tetragonal Ag1 Au3 Cu4 in I4/mmm / r²SCAN / mean Bader charge (Cu) 0.31 e / mean Bader charge (Ag) 0.02 e / mean Bader charge (Au) -0.41 e
CaLa2O2 in I4/mmm / r2SCAN+rVV10 / mean Bader charge (Ca) -0.50 e / mean Bader charge (La) 1.64 e / mean Bader charge (O) -1.39 e